Calculated properties

ωB97M-V/SMD//B3LYP-D4 run on second activated complex formed as F⁻ breaks the Si–Ge bond of SiHF2-GeH3 (a cluster mimicking SiGe) in aqueous solution, 3 further explicit waters, etchant at 1 mol/L, associative path; at this point: Si-O forms finished: Wiberg bond order (WBO) of the silicon–germanium bond to the leaving group = 0.83, IAO partial charge of the central Si = 1.43 e, IAO charge q(Ge) of the leaving atom = 0.06 e, Wiberg index for the partially formed Si-O bond = 0.16
r2SCAN+rVV10 run on monoclinic (P21/c) ZrO2 with Lu on 6.25% of the cation sites and compensating vacancies on 1.56% of the O sites, clamped to the polar phase's (111) plane at +2% biaxial strain, in its own lowest orientation, one quasi-random Zr30Lu2O63 cell (remark: not checked against measurements) finished: calculated band-gap energy (counting any defect levels) = 3.90 eV
r2SCAN-D4//ωB97X-D3(BJ) run on gas-phase HfF4(C2H4) fragmenting into HfF3(C2H4) and atomic fluorine (remark: not checked against measurements) finished: BDE(0 K) = 5.96 eV
LAK on r2SCAN geometries run on amorphous InGaZnO4 of low density (5.53 g/cm³), O atom (of a hydroxyl; neighbours In at 2.08 Å (which has 4 O), In at 2.15 Å (5 O); H at 0.981 Å; 0.98 Å from the defect) at an O vacancy holding two H (charge +2; as one H on metal and a hydroxyl; the missing O was bonded to 4 In; nearest metals In at 2.3 Å, In at 2.3 Å, In at 2.3 Å, In at 2.6 Å and Ga at 3.6 Å) (remark: such values missed their lab check; a learned potential made the glass; the sign means little, as η is near 1) finished: nuclear quadrupole coupling constant C_Q of ¹⁷O = 5.97 MHz, quadrupolar asymmetry = 0.94
PBE0-D3(BJ)//ωB97X-D3(BJ) run on gas-phase dissociative electron attachment e⁻ + BBr3(PMe3) → BBr3⁻ + PMe3 (remark: not checked against measurements) finished: thermochemical threshold Eth(0 K) = 0.71 eV
r2SCAN on r2SCAN+rVV10 geometries run on pristine Mo(110), surface Mo atom (bonded to 10 Mo, and to Cl and Si of the adsorbate; 0.1 Å above the adsorbate-free surface's top heavy atom) beside the adsorbed product of the step SiCl4 → SiCl3* + Cl*, 0.89 nm⁻² coverage (remark: the product may have lower forms) finished: Mo Bader charge (ground state) = 0.18 e, net Bader charge of the core-ionized molybdenum atom, core-hole charge included = -0.26 e
PBEsol ΔSCF on HSE06 geometries run on bilayer of a-Al2O3 on top of a-InGaZnO4, Al atom (bonded to 3 O at 1.77 to 2.01 Å; 1.6 Å from the defect's centre; 3.7 Å into the amorphous Al2O3 from the interface) at an O vacancy (charge 0; 5.1 Å into the amorphous Al2O3 from the interface) in a stack (remark: atoms' shifts narrowly missed their lab check; one small model of the interface; the frozen core made Al's shifts 12% off in test molecules) finished: Al 2p core-level shift (CLS) referenced to the same atom in the defect-free cell = -0.81 eV, initial-state Al 2p binding energy shift relative to the same atom in the defect-free structure = -0.06 eV, final-state contribution to the Al 2p core-level shift relative to the same atom without the defect = -0.75 eV
r2SCAN-D4//ωB97X-D3(BJ) run on the gas-phase dissociative electron attachment e⁻ + CrO2F2 → CrOF2⁻ + O (remark: not checked against measurements; the double hybrid and the other functionals disagree) finished: thermochemical threshold Eth(0 K) = 2.75 eV
PW6B95-D3(BJ)//ωB97X-D3(BJ) run on intermediate in the gas-phase formation of Ga(C2H5)(CH3)2 and Al(C2H5)2(CH3) from Ga(CH3)3 and Al(C2H5)3 via ligand exchange, singlet state, after bond formation but before bond cleavage (remark: not checked against measurements) finished: enthalpy change from the free reactants at 298 K = -67.5 kJ/mol
r2SCAN+rVV10 run on isolated GaN(0001) slab of 4 cation planes built from the P6_3mc wurtzite phase, 2×2 slab, positive and negative faces covered with OH⁻ and H⁺, respectively, at 3 per 35 Å² each (remark: not checked against measurements) finished: cation layer 1–2 spacing change vs. bulk (layer 1 at the positive polar face) = 8.4 %, cation layer 2–3 spacing change vs. bulk (layer 1 at the positive polar face) = -0.3 %, cation layer 3–4 spacing change vs. bulk (layer 1 at the positive polar face) = 0.2 %
rev-vdW-DF2//r2SCAN+rVV10 run on initially clean GaAs(110) with 4.4 adsorbed HF molecules per nm², surface unit cell of 1.35 nm² (remark: r2SCAN+rVV10 missed its lab check on level shifts) finished: ΔV_vac relative to the unmodified surface, referenced to the bulk-like potential in the slab interior = 1.08 eV
r2SCAN+rVV10 run on (11-20)-oriented 180° domain wall in Al0.958Sc0.042N with the wurtzite structure, armchair IDB, one randomly generated alloy supercell, N = 240 sites finished: lattice parameter a of a single domain = 3.122 angstrom, single-domain lattice constant c = 4.984 angstrom